Computed values

Q: What does r²SCAN+rVV10 give for CsTl3Cl4 (I4mm, tetragonal)?
A: The theoretical bandgap energy is 2.8 eV.

Q: What does DFT (r2SCAN) give for F|Ge1Si1|CN at +3% strain with 25×10¹² holes per cm²?
A: The electric-field-induced change in E_g is 14 meV and the capacitive equivalent oxide thickness (CET) is 1.77 nm.

Q: What does DFT (r2SCAN) give for SrCa2Sb2 (P-3m1, trigonal)?
A: The mass density is 3.74 g/cc, the decomposition energy (negative if stable) is -24 meV per atom and the E_coh per atom is 3.47 eV/atom.

Q: What does a learned potential, quasi-harmonic to first order, on a structure that the potential relaxed and DFT didn't give for PrNi4In (F-43m)?
A: The direction-averaged linear CTE at 300 K (MLIP) is 13.3 ppm/K, the mean α_L (ML potential, 300–1000 K) is 13.8 ppm/K, the average Grüneisen parameter at 300 K from a machine-learning potential is 1.88, the (∂P/∂T)_V at 300 K from a machine-learned interatomic potential is 4.99 MPa/K, the a-axis CTE at 300 K (MLIP) is 13.3 ppm/K and the coefficient of thermal expansion in the b direction at 300 K calculated with a machine learning interatomic potential is 13.3 ppm/K.

Q: What does r²SCAN+rVV10 give for the (0001) Sr3SbBO3 surface (P6_3/mmc, hexagonal) (remark: may be polar)?
A: The surface energy σ is 1.1 J/m^2.

Task: estimate the r²SCAN+rVV10 result for PbInF7 (P2_1, monoclinic).
Answer: energy separation between the highest and second-highest valence bands at the VBM k-point 0.21 eV, smallest vertical gap to the next band up among states near the conduction band edge 2.43 eV, minimum splitting between the top two valence bands near the VBM 0.00 eV, energy of the lowest opposite-spin conduction state above the conduction band minimum 0.00 eV and energy separation between the VBM and the opposite-spin valence band edge 0.00 eV

Task: estimate the DFT-PBE result for the (111) LuSi surface (Cmcm, orthorhombic).
Answer: surface energy σ 1.2 J/m^2

Task: estimate the DFT (r2SCAN) result for BaIr3B2 (P6/mmm, hexagonal).
Answer: cell volume per atom 14 A^3/atom

Q: What does DFT (r2SCAN) give for K2SnO2 (P212121)?
A: The cell volume per atom is 22 A^3/atom.

Task: estimate the DFT (r2SCAN) result for hexagonal YAlO3 (P6_3/mmc, hexagonal).
Answer: mass density 4.63 g/cc and decomposition energy (negative if stable) 115 meV per atom
In the lab, YAlO3 (orthorhombic, Pnma) shows a density of 5.35 g/cm³ (single crystal, undoped).

Q: What does HSE06, with the vacuum from r²SCAN+rVV10 give for the (100) surface of WO2Br2 (Pmc21)?
A: The HSE06 ionisation potential (IP) is 7.52 eV and the E_vac − E_CBM (HSE06, most stable face) is 5.51 eV.

Task: estimate the HSE (25% exact exchange in Si, 33% in Ge) defect energies with mass action result for as-grown Si:Ga (Ga concentration 10^19.8 cm⁻³, growth at 680 °C).
Answer: log10 p (cm^-3) 19.80 and μ − μ_sat 0.363 eV